{"formula": "Ga3Ru2Co", "sg": "P4/mmm", "xc": "r²SCAN", "interband ε2 (3 eV)": 12, "interband ε2 (5 eV)": 6.4}
{"formula": "Bi2La4AsN2", "sg": "C2/m", "xc": "r2SCAN+rVV10", "interband ε2 (0.5 eV)": 3.7, "interband ε2 (0.75 eV)": 4.3, "interband ε2 (1 eV)": 4.5, "interband ε2 (1.25 eV)": 4.9, "interband ε2 (1.5 eV)": 4.4, "interband ε2 (2 eV)": 3.9}
{"formula": "GaPd3As", "sg": "Pmc21", "xc": "r²SCAN", "interband ε2 (3 eV)": 12, "interband ε2 (5 eV)": 5.3}
{"formula": "κ-NiMo4Zr9", "xc": "r²SCAN", "interband ε2 (0.5 eV)": 107, "interband ε2 (0.75 eV)": 76, "interband ε2 (1 eV)": 52, "interband ε2 (1.25 eV)": 44, "interband ε2 (1.5 eV)": 39, "interband ε2 (2 eV)": 27}